the reaction Mo(PF3)6(g) + 9 CH3OH(g) → Mo(s) + 9 CO(g) + 6 PH3(g) + 18 HF(g) by optB88-vdW//rev-vdW-DF2 (remark: this method missed its lab check, putting depositions too far uphill) → thermodynamic driving force as ΔG of reaction at 400 °C, each gas at 1 bar -0.06 eV